Simulation summary

Compound & Symmetry & System & Functional & Density of electronic states g(E) within roughly 0.2 eV on either side of the Fermi level [states/eV per atom] & Spin polarisation near the Fermi level [%] & Maximum atom-resolved spin moment [μ_B] \\
\hline
(1 0 0) tetragonal CoNi$_2$Pd surface & I-4m2 & 7.1 Å film & PBEsol & 1.498 & -77.30 & 2.038 \\